Calculated properties

Crystal & Symmetry & Method & Formation energy from the elements [eV per atom] & experimental value \\
\hline
Rb$_2$Sn$_2$O$_3$ & R$\bar{3}$m & DFT (r2SCAN) & -1.6 & - \\
BaMg$_4$Ag & Pmma & DFT (r2SCAN) & -0.1 & - \\
iridium trioxide & R$\bar{3}$c & DFT (r2SCAN) & -0.6 & - \\
YHf2N3 & P63/mmc & DFT (r2SCAN) & -1.8 & - \\
Hf$_3$Nb$_2$B$_6$ & Cmmm & DFT (r2SCAN) & -0.9 & - \\
Ca2Zr3O8 & C2/m & DFT (r2SCAN) & -3.6 & - \\
indium monosulfide & Fm$\bar{3}$m & r²SCAN+rVV10 & -0.6 & InS (Pnnm): formation enthalpy = -32 kcal/mol (298 K) \\
Mg$_2$Cu$_3$Zn & R$\bar{3}$m & DFT (r2SCAN) & -0.2 & - \\
Li$_3$Pd$_4$Sn$_{11}$ & Amm2 & DFT (r2SCAN) & -0.3 & - \\
IrSbSe$_4$ & C2/m & r²SCAN+rVV10 & -0.4 & - \\
RhGeAs & P2$_1$/c & r²SCAN+rVV10 & -0.4 & - \\
Hf$_2$ZnSb$_3$ & P$\bar{4}$m2 & DFT (r2SCAN) & -0.5 & - \\